Calculated properties

DFT-PBEsol run on cubic As2Sn2O7 (Fd-3m) finished: lowest Γ-point phonon frequency excluding acoustic modes (imaginary reported as negative) = -297.5 1/cm
DFT-PBE run on Sc2SeTe2, 2D sheet finished: lowest Γ-point phonon frequency excluding acoustic modes (imaginary reported as negative) = 50.33 1/cm
MACE-MPA-0+D3(BJ) (machine-learned potential) run on MnGa2O4 (Fd-3m) finished: lowest Γ-point phonon frequency excluding acoustic modes (imaginary reported as negative) = 120.2 1/cm
MACE-MPA-0+D3(BJ) (machine-learned potential) run on tetragonal YTaO4 (yttrium tantalate) (I-4m2) finished: lowest Γ-point phonon frequency excluding acoustic modes (imaginary reported as negative) = 38.69 1/cm
SevenNet-l3i5 (machine-learned potential) run on cubic NaSbP2 (Fd-3m) finished: lowest Γ-point phonon frequency excluding acoustic modes (imaginary reported as negative) = -147.3 1/cm
DFT-PBE run on SnGeSe4, sheet, +1.2% biaxial strain in its plane finished: lowest Γ-point phonon frequency excluding acoustic modes (imaginary reported as negative) = 66.10 1/cm
Stillinger-Weber (force field) run on rhombohedral ordered Cd0.4Hg0.6S0.6Se0.4 (R3m) finished: lowest Γ-point phonon frequency excluding acoustic modes (imaginary reported as negative) = 32.62 1/cm
DFT-PBEsol run on trigonal Ga2AlP3 (P3m1), under biaxial strain of -1.2% in the (0001) plane finished: lowest Γ-point phonon frequency excluding acoustic modes (imaginary reported as negative) = 50.13 1/cm